Simulation summary

We ran the study of a defect (r²SCAN+rVV10, against HSE06's band edges) on H(i) in half-Heusler RhZrSb and found that its mid-gap defect formation energy in the most favourable chemical-potential limit is 1.66 eV and its ΔE_form(H_i, q = +1) at the VBM is 0.89 eV. When H(i) in TlBrCl (I4_1) is calculated with the study of a defect (r²SCAN+rVV10, against HSE06's band edges), the mid-gap defect formation energy in the most favourable chemical-potential limit is 0.53 eV. We ran the study of a defect (r²SCAN, against HSE06's band edges) on interstitial H in ZnHTe (P3m1) and found that its mid-gap defect formation energy in the most favourable chemical-potential limit is 1.05 eV. We ran the study of a defect (r²SCAN+rVV10, against HSE06's band edges) on C(N) in orthorhombic antiperovskite Ca3PN and found that its mid-gap defect formation energy in the most favourable chemical-potential limit is 1.73 eV, its peak emission energy Eem is 0.79 eV and its classical carrier capture barrier ΔEb is 0.40 eV. We ran the study of a defect (r²SCAN, against HSE06's band edges) on H(i) in ScCuSe2 (C2/m) and found that its mid-gap defect formation energy in the most favourable chemical-potential limit is 1.98 eV and its defect formation energy of the +1 hydrogen interstitial at the valence band edge with respect to gaseous H2 is 1.21 eV. We ran the study of a defect (r²SCAN+rVV10, against HSE06's band edges) on interstitial H in RbSnBr3 (Pna21) and found that its mid-gap defect formation energy in the most favourable chemical-potential limit is 1.04 eV and its ΔE_form(H_i, q = +1) at the VBM is 1.67 eV. We ran the study of a defect (r²SCAN, against HSE06's band edges) on H(i) in spinel zinc thioaluminate and found that its mid-gap defect formation energy in the most favourable chemical-potential limit is 1.91 eV. We ran the study of a defect (r²SCAN, against HSE06's band edges) on H(i) in defect chalcopyrite mercury thiogallate and found that its mid-gap defect formation energy in the most favourable chemical-potential limit is 0.69 eV. When H(i) in vacancy-ordered double perovskite cesium tellurium chloride (Fm-3m) is calculated with the study of a defect (r²SCAN+rVV10, against HSE06's band edges), the mid-gap defect formation energy in the most favourable chemical-potential limit is 1.51 eV. When H(i) in Lu2Te3 (lutetium(III) telluride) (R-3) is calculated with the study of a defect (r²SCAN+rVV10, against HSE06's band edges), the mid-gap defect formation energy in the most favourable chemical-potential limit is 1.62 eV. When H(i) in RhAgCs2F6 (Fm-3m) is calculated with the study of a defect (r²SCAN, against HSE06's band edges), the mid-gap defect formation energy in the most favourable chemical-potential limit is 1.91 eV and the defect formation energy of the +1 hydrogen interstitial at the valence band edge with respect to gaseous H2 is -0.16 eV. When N(O) in UTl3KO5 (Cm) is calculated with the study of a defect (r²SCAN, against HSE06's band edges), the mid-gap defect formation energy in the most favourable chemical-potential limit is 3.07 eV. We ran the study of a defect (r²SCAN+rVV10, against HSE06's band edges) on interstitial H in La2S3 (Pnma) and found that its mid-gap defect formation energy in the most favourable chemical-potential limit is 0.71 eV. We ran the study of a defect (r²SCAN, against HSE06's band edges) on N on O's site in Rb3GaO3 (C2/m) and found that its mid-gap defect formation energy in the most favourable chemical-potential limit is 2.00 eV. When interstitial H in LiCu2I3 (Imm2) is calculated with the study of a defect (r²SCAN+rVV10, against HSE06's band edges), the mid-gap defect formation energy in the most favourable chemical-potential limit is 1.00 eV. We ran the study of a defect (r²SCAN, against HSE06's band edges) on H(i) in Zn2OsH6 (P2_1/c) and found that its mid-gap defect formation energy in the most favourable chemical-potential limit is 0.31 eV.